Simulation summary

gallium(III) nitride (GaN), Be–Fe defect pair (Be_Ga–Fe_Ga), charge 0, spin 3, about C1 symmetry, nucleus: Ga with 4 N at 1.93 to 1.95 Å, 3.16 Å from the atom with the most spin
functional: hybrid DFT (HSE06)
remark: a state with opposed spins is lower; not HSE06's ground state; the isotropic part lacks core polarization
⁶⁹Ga isotropic hyperfine coupling: -11.2 MHz
dipolar hyperfine coupling T(⁶⁹Ga) (A∥ = A_iso + 2T): 0.76 MHz

β-gallia, Pd-for-Ga substitution (Pd_Ga), charge -1, spin 1, on the Ga site with 6 O at a mean 2.00 Å, about Cs symmetry, nucleus: Ga with 6 O at 1.95 to 2.10 Å, 3.1 Å from the atom with the most spin, mean of 2 alike
functional: PBEsol on HSE06 geometries
remark: the isotropic part lacks core polarization
⁶⁹Ga isotropic hyperfine coupling: -9.69 MHz
dipolar hyperfine coupling T(⁶⁹Ga) (A∥ = A_iso + 2T): 0.26 MHz